KMgBi (P4/nmm) by r²SCAN shifted to the HSE06 gap with spin–orbit coupling => calculated onset energy in excess of the band gap Eg 0.19 eV, direct absorption edge (α = 10 μm⁻¹) 1.89 eV, direct absorption coefficient at 589 nm 14 per μm, ideal solar cell efficiency for a 0.5 μm thick absorber with direct absorption only 13.0 %
Pd2BiSb (P-6m2) by DFT-r2SCAN (remark: metallic, and in good metals electrons carry most of the heat) => ratio of bulk to shear moduli (K/G) 3.75, compressional wave velocity 3.72 km s⁻¹, transverse acoustic velocity 1.65 km s⁻¹, average elastic wave velocity vm 1.86 km s⁻¹, θD 199 K, minimum lattice thermal conductivity 0.50 W/m·K
NiP2O7 (C2) by r²SCAN+U => mn* at 8° to the bc-plane normal 15 m_0, effective mass of electrons at an angle of 8° to the crystallographic c axis 43 m_0
C13H20O7 (P21) by r²SCAN+rVV10 => carbon 2p occupation number per atom 2.7, band center ε_2p − E_VBM of occupied C states -4.78 eV, hydrogen 1s occupation number per atom 0.7, band center ε_1s − E_VBM of occupied H states -5.04 eV, oxygen 2p occupation number per atom 4.5, band center ε_2p − E_VBM of occupied O states -3.27 eV